Simulation summary

tetragonal Al3 Mg1 Y4 (P4/mmm) / r2SCAN / bulk resistivity times mean free path along the axis where the product is largest 23.1 ×10⁻¹⁶ Ω m²
orthorhombic As1 Mg5 Pd6 (Cmmm) / r2SCAN / bulk resistivity times mean free path along the axis where the product is largest 14.4 ×10⁻¹⁶ Ω m²
tetragonal Au4 Ba2 Cu1 Ga3 (P-4m2) / r2SCAN / bulk resistivity times mean free path along the axis where the product is largest 25.0 ×10⁻¹⁶ Ω m²
La2Pd5Si (I4mm) / r2SCAN / bulk resistivity times mean free path along the axis where the product is largest 192 ×10⁻¹⁶ Ω m²
Ca6Sb3O2 (I4/mmm) / r2SCAN+rVV10 / bulk resistivity times mean free path along the axis where the product is largest 68.2 ×10⁻¹⁶ Ω m²
orthorhombic As1 Ir1 Zr1 (Imm2) / r2SCAN / bulk resistivity times mean free path along the axis where the product is largest 24.8 ×10⁻¹⁶ Ω m²
tetragonal ordered ZnGa4.5Al0.5 (P4/mmm) / r2SCAN / bulk resistivity times mean free path along the axis where the product is largest 6.57 ×10⁻¹⁶ Ω m²
tetragonal Al1 Cu3 Ga4 Y2 (P-4m2) / r2SCAN / bulk resistivity times mean free path along the axis where the product is largest 18.5 ×10⁻¹⁶ Ω m²
Cu2AgZn2 (C2/m) / r2SCAN / bulk resistivity times mean free path along the axis where the product is largest 9.79 ×10⁻¹⁶ Ω m²
monoclinic Mn4 S2 Se3 (C2/m) / r2SCAN / bulk resistivity times mean free path along the axis where the product is largest 61.9 ×10⁻¹⁶ Ω m²
tetragonal Fe1 V8 (I4/mmm) / r2SCAN / bulk resistivity times mean free path along the axis where the product is largest 9.86 ×10⁻¹⁶ Ω m² / spin polarization of the current 24 %
ScCo6Al5 (Cmmm) / r2SCAN / bulk resistivity times mean free path along the axis where the product is largest 34.0 ×10⁻¹⁶ Ω m²
monoclinic Pt2 Si4 Sr3 (C2/m) / r2SCAN / bulk resistivity times mean free path along the axis where the product is largest 257 ×10⁻¹⁶ Ω m²
tetragonal Mo1 Nb2 Ti1 (P4/mmm) / r2SCAN / bulk resistivity times mean free path along the axis where the product is largest 11.9 ×10⁻¹⁶ Ω m²
Sr2Pd3PtIn4 (P-4m2) / r2SCAN / bulk resistivity times mean free path along the axis where the product is largest 33.4 ×10⁻¹⁶ Ω m²
orthorhombic Dy1 Fe4 Si2 (Pnnm) / r2SCAN / bulk resistivity times mean free path along the axis where the product is largest 22.3 ×10⁻¹⁶ Ω m² / spin polarization of the current 67 %
monoclinic Cr1 Fe2 Pd8 (C2/m) / r2SCAN / bulk resistivity times mean free path along the axis where the product is largest 21.4 ×10⁻¹⁶ Ω m² / spin polarization of the current 47 %
orthorhombic Al2 Pd5 Zn1 (Pbam) / r2SCAN / bulk resistivity times mean free path along the axis where the product is largest 25.4 ×10⁻¹⁶ Ω m²
Ti4Ni3Rh2 (C2/m) / r2SCAN / bulk resistivity times mean free path along the axis where the product is largest 22.3 ×10⁻¹⁶ Ω m² / spin polarization of the current -3 %
Na3Ce2CrS6 (C2/m) / r2SCAN / bulk resistivity times mean free path along the axis where the product is largest 942 ×10⁻¹⁶ Ω m² / spin polarization of the current 100 %
monoclinic Ca2 Ga2 Zn1 (C2/m) / r2SCAN / bulk resistivity times mean free path along the axis where the product is largest 22.8 ×10⁻¹⁶ Ω m²
trigonal Ga2 La1 Pd1 Pt2 (P-3m1) / r2SCAN / bulk resistivity times mean free path along the axis where the product is largest 37.3 ×10⁻¹⁶ Ω m²
rhombohedral Au6 Mg3 Sr2 (R-3c) / r2SCAN / bulk resistivity times mean free path along the axis where the product is largest 22.5 ×10⁻¹⁶ Ω m²
tetragonal Co1 Ge1 Hf4 (P4/mcc) / r2SCAN / bulk resistivity times mean free path along the axis where the product is largest 20.7 ×10⁻¹⁶ Ω m² / spin polarization of the current 3 %
tetragonal B2 Ni1 V2 (P4/mbm) / r2SCAN / bulk resistivity times mean free path along the axis where the product is largest 14.4 ×10⁻¹⁶ Ω m²
tetragonal Ca1 Ni2 Si2 (P4/nmm) / r2SCAN / bulk resistivity times mean free path along the axis where the product is largest 25.8 ×10⁻¹⁶ Ω m²
tetragonal Cu4 Pd8 Sr1 (I4/mmm) / r2SCAN / bulk resistivity times mean free path along the axis where the product is largest 17.2 ×10⁻¹⁶ Ω m²
LaPd5InP2 (P4/mmm) / r2SCAN / bulk resistivity times mean free path along the axis where the product is largest 15.1 ×10⁻¹⁶ Ω m²
tetragonal Ga8 Rh1 Sc2 (P4/mmm) / r2SCAN / bulk resistivity times mean free path along the axis where the product is largest 20.8 ×10⁻¹⁶ Ω m²
RhTe (P63/mmc) / r2SCAN / bulk resistivity times mean free path along the axis where the product is largest 12.5 ×10⁻¹⁶ Ω m²
FeCo6Pt12 (R-3) / r2SCAN / bulk resistivity times mean free path along the axis where the product is largest 14.7 ×10⁻¹⁶ Ω m² / spin polarization of the current 58 %
tetragonal Ag1 Ba1 Ge2 Mg1 (I-4m2) / r2SCAN / bulk resistivity times mean free path along the axis where the product is largest 25.2 ×10⁻¹⁶ Ω m²